Calculated properties

Crystal & Symmetry & System & Method & Remark & Result \\
\hline
AlN (aluminum nitride) & P63mc & Mg interstitial at a threading edge dislocation, Burgers vector 1/3⟨11-20⟩, line along [0001], glide plane (1-100), core structure: 4 ring, one defect per 10.0 Å of line & r²SCAN & this method missed its lab check in Si; the clean core has a lower form, which was corrected for; the core shifts or is rebuilt, so it depends on the defects' spacing & binding energy to the dislocation (positive if they attract, Fermi level at mid-gap, charge 0 at the core and +2 in the bulk) 5.09 eV; binding energy to the dislocation (positive if they attract, charge +2) 3.36 eV; binding energy to the dislocation (positive if they attract, charge +1) 6.34 eV; binding energy to the dislocation (positive if they attract, charge 0) 8.45 eV; binding energy to the dislocation (positive if they attract, charge -1) 10.60 eV \\
MgO (magnesium oxide) & Fm-3m & Os-on-Mg substitution (OsMg), charge -1, spin 1/2, about D4h symmetry, nucleus: O with 5 Mg at 1.90 to 2.07 Å and 1 Os at 2.43 Å, 2.43 Å from the atom with the most spin, mean of 2 alike & HSE & - & principal ¹⁷O hyperfine value (smallest in size) -130 MHz; principal ¹⁷O hyperfine value (middle in size) -130 MHz; principal ¹⁷O hyperfine value (largest in size) -179 MHz; core-polarization part of the isotropic ¹⁷O hyperfine coupling 11.7 MHz \\
OH-terminated amorphous InGaZnO4 (6.9 OH nm⁻²) & - & band of the Si-N stretch of N bonded to two C and Si (mixed with the symmetric N-C stretch of CH3 bonded to N; one mode per cell) at the reacting site before the step O-H* + O-SiMe2(NMe2)* → (O)2SiMe2* + HNMe2 (earlier: SiMe2(NMe2)2 binds at O-H and loses NMe2 as HNMe2), 1.2 nm² cell & rev-vdW-DF2 & not checked against measurements; one small patch, and a learned potential made the glass & infrared intensity (per cell, field normal to the surface) 19 km/mol \\
clean (110) face of GaAs & - & reaction PH3(g) → PH2* + H* (dissociative adsorption; PH2 goes to the Ga atom and H to the As atom) at two top atoms that face each other across a trough (bare Ga and bare As), 1.35 nm² cell & ωB97M-V//r2SCAN+rVV10 & r2SCAN+rVV10 missed its lab check on barriers & activation barrier (from the adsorbed state) 0.92 eV; transition-state energy (relative to the separated reactants) 0.14 eV; reverse barrier 0.37 eV \\